compound & symmetry & method & threshold energy for direct absorption of 1 per micrometer [eV] & calculated E$_{onset}$ − E$_{g}$ [eV] & threshold energy for direct absorption of 10 per micrometer [eV] & absorption coefficient at 589 nm from direct transitions [per μm] & ideal solar cell efficiency η (thickness L = 0.5 μm, direct absorption) [%] \\
\hline
O$_{7}$Si$_{2}$V$_{2}$ & P-1 & r²SCAN+U shifted to the HSE06 gap & 3.35 & 0.10 & 5.40 & 0.00 & 2.0 \\
BaF$_{12}$Nb$_{2}$ & P1 & r²SCAN shifted to the HSE06 gap & 7.04 & 0.10 & 7.54 & 0.00 & 0.0 \\
Pb2CdO2F2 & C2/m & r²SCAN+rVV10 shifted to the HSE06 gap & 3.47 & 0.16 & 4.26 & 0.00 & 1.3 \\
CoCrO$_{3}$ & R-3 & r²SCAN+U shifted to the HSE06 gap & 3.86 & 0.03 & 3.99 & 0.00 & 0.1 \\